Simulation summary

When Cu3TaTe2Se2 [Cmm2] is calculated with r2SCAN and r2SCAN+rVV10, the static dielectric constant is 8.1.

We ran r2SCAN on CsMgH$_3$ [R$\bar{3}$m] and found that its static dielectric constant is 7.9.

When LaMg$_2$VN$_4$ [Pmn2$_1$] is calculated with r2SCAN, the static dielectric constant is 14.9.

We ran r2SCAN on Li14P2O3N6 [P-3] and found that its static dielectric constant is 8.3.